Computed values

Zn<sub>2</sub>MoHf<sub>3</sub> [Cmmm] by DFT (r2SCAN) → nearest neighbours (Hf–Mo) 2.81 Å, nearest neighbours (Hf–Zn) 2.85 Å
WNb<sub>3</sub>Se<sub>8</sub> [Cm] by r2SCAN+rVV10 → nearest neighbours (W–Se) 2.53 Å, nearest neighbours (Nb–Se) 2.58 Å
Rh<sub>2</sub>ZrSr [P4/mmm] by DFT (r2SCAN) → nearest neighbours (Zr–Rh) 2.77 Å, nearest neighbours (Sr–Rh) 3.23 Å
MgRh3Al2 [P4/mmm] by DFT (r2SCAN) → nearest neighbours (Rh–Al) 2.54 Å, nearest neighbours (Mg–Rh) 2.68 Å